DFT results

Task: estimate the harmonic transition-state theory on RPBE//rev-vdW-DF2 result for the reaction NO* → N* + O* on Hf/N-terminated HfN(100) (remark: the path may rise further; only an estimate, as no saddle converged).
Answer: log10 k$_{fwd}$ (s⁻¹) at 200 °C 9.7, log10 k$_{fwd}$ (s⁻¹) at 300 °C 10.2, log10 k$_{fwd}$ (s⁻¹) at 400 °C 10.6 and log₁₀(k_−1/s⁻¹), reverse step, per site with θ = 1 for each reacting adsorbate, T = 300 °C -2.8

Task: estimate the harmonic transition-state theory on r²SCAN+rVV10//rev-vdW-DF2 result for the reaction IrO(CH2CHCHCH2)* → Ir(CH2CHCHCH2)* + O* on Ir(211) (remark: the same calculation in rev-vdW-DF2 missed its lab check on barriers).
Answer: log10 k$_{fwd}$ (s⁻¹) at 200 °C 7.1, log10 k$_{fwd}$ (s⁻¹) at 300 °C 8.2, log10 k$_{fwd}$ (s⁻¹) at 400 °C 9.0 and log₁₀(k_−1/s⁻¹), reverse step, per site with θ = 1 for each reacting adsorbate, T = 300 °C 1.4

Q: What does harmonic transition-state theory on r²SCAN+rVV10//rev-vdW-DF2 give for the reaction Ru(EtCp)(dmpd)* + O* → Ru(CH3C(CH2)CHC(CH2)CH2)(EtCp)* + OH* on Ru(10-15) precovered with 5.9 O per nm² (1.69 nm² cell, dmpd: 2,4-dimethylpentadienyl) (remark: the same calculation in rev-vdW-DF2 missed its lab check on clean surfaces' barriers; the layer rearranges into a higher form than its reference, and a lower one may exist; the barrier may be far too high, as the path may not begin at the reactant's lowest pose; the search may have missed a lower arrangement of the layer; may be too fast, as any rise to the separated fragments isn't counted)?
A: The lg(k$_f$/s⁻¹) at 200 °C, site-normalised, unit coverages is -10.3, the lg(k$_f$/s⁻¹) at 300 °C, site-normalised, unit coverages is -6.4 and the lg(k$_f$/s⁻¹) at 400 °C, site-normalised, unit coverages is -3.7.

Q: What does harmonic transition-state theory on optB88-vdW//rev-vdW-DF2 give for the surface reaction Rh(CH$_2$CHCH$_2$)$_3$* + H* ⟶ Rh(CH$_2$CHCH$_2$)$_2$* + CH$_3$CHCH$_2$* on the Rh(100) slab (remark: the same calculation in rev-vdW-DF2 missed its lab check on barriers; a bond is so stretched that an adsorbate may be little more than its pieces; the saddle is only one stage's, and another may be higher; the barrier may be far too high, as the path may not begin at the reactant's lowest pose; the path may not begin at the reactant's pose; DFT didn't follow the whole path; the saddle is mainly another motion than the bond's breaking)?
A: The lg(k$_f$/s⁻¹) at 200 °C, site-normalised, unit coverages is 0.1, the lg(k$_f$/s⁻¹) at 300 °C, site-normalised, unit coverages is 2.3 and the lg(k$_f$/s⁻¹) at 400 °C, site-normalised, unit coverages is 3.9.

Q: What does harmonic transition-state theory on rev-vdW-DF2 give for the conversion of surface-bound (CH$_3$)$_3$CNH$_2$ to surface-bound (CH$_3$)$_3$CNH and one H adatom on Mo(110) with acac preadsorbed at an areal density of 2.3 nm⁻² (1.75 nm² cell, acac: acetylacetonate) (remark: this method missed its lab check on clean surfaces' barriers; the layer has a lower arrangement that the search missed; the barrier may be too high, as the path starts above the reactants' lowest state; may be too fast, as any rise to the separated fragments isn't counted)?
A: The log10 k$_{fwd}$ (s⁻¹) at 200 °C is 3.4, the log10 k$_{fwd}$ (s⁻¹) at 300 °C is 5.1 and the log10 k$_{fwd}$ (s⁻¹) at 400 °C is 6.3.

Task: estimate the harmonic transition-state theory on rev-vdW-DF2 result for the reaction H2* + I* → HI* + H* on Al-terminated θ-CuAl2(001) precovered with 6.8 I per nm² (supercell area of 1.46 nm²) (remark: this method missed its lab check on clean surfaces' barriers; the surface itself rearranges; the path may rise further; only an estimate, as no saddle converged).
Answer: lg(k$_f$/s⁻¹) at 200 °C, site-normalised, unit coverages 3.6, lg(k$_f$/s⁻¹) at 300 °C, site-normalised, unit coverages 4.7, lg(k$_f$/s⁻¹) at 400 °C, site-normalised, unit coverages 5.5 and log₁₀(k_−1/s⁻¹), reverse step, per site with θ = 1 for each reacting adsorbate, T = 300 °C 7.0

Q: What does harmonic transition-state theory on RPBE//rev-vdW-DF2 give for CH$_2$NH(ads) → CHNH(ads) + H(ads) on RuAl(110) with mixed Al/Ru termination?
A: The log10 k$_{fwd}$ (s⁻¹) at 200 °C is 13.0, the log10 k$_{fwd}$ (s⁻¹) at 300 °C is 13.1, the log10 k$_{fwd}$ (s⁻¹) at 400 °C is 13.1, the log₁₀(k_−1/s⁻¹), reverse step, per site with θ = 1 for each reacting adsorbate, T = 300 °C is 7.8 and the log10 of the probability of reaction per surface impingement from the gas at 300 °C is 0.0.

Q: What does harmonic transition-state theory on r²SCAN+rVV10//rev-vdW-DF2 give for Al(N(CH$_3$)$_2$)(ads) + H(ads) → Al(ads) + HN(CH$_3$)$_2$(ads) on NiAl(100) (Al termination) (remark: the same calculation in rev-vdW-DF2 missed its lab check on barriers; the saddle is only one stage's, and another may be higher; DFT didn't follow the whole path)?
A: The lg(k$_f$/s⁻¹) at 200 °C, site-normalised, unit coverages is -1.6, the lg(k$_f$/s⁻¹) at 300 °C, site-normalised, unit coverages is 1.2, the lg(k$_f$/s⁻¹) at 400 °C, site-normalised, unit coverages is 3.1 and the log₁₀(k_−1/s⁻¹), reverse step, per site with θ = 1 for each reacting adsorbate, T = 300 °C is 3.9.